DFT results

Within DFT-PBEsol, the (001) face of α-Ge (10.0 Å layer with hydrogen surface passivation) is found to have an excess energy per unit surface area vs. the bulk and free H<sub>2</sub> molecules of 0.601 J m-2.
The (110) face of zinc-blende SiGe (space group F-43m) (4.0 Å layer with hydrogen surface passivation) was studied in DFT-PBE, where its excess energy per unit surface area vs. the bulk and free H<sub>2</sub> molecules equals 0.200 J m-2.